Calculated properties

[HISS] monoclinic HfO2, Mn_Hf, overall spin moment 4 μB when the defect charge is +1, 3 μB when it is 0 (remark: the spin is unsure; the host itself traps this carrier about as well; this method missed its lab check): (+/0) charge transition level above the VBM = 1.01 eV, (+/0) charge transition level below the CBM = 5.57 eV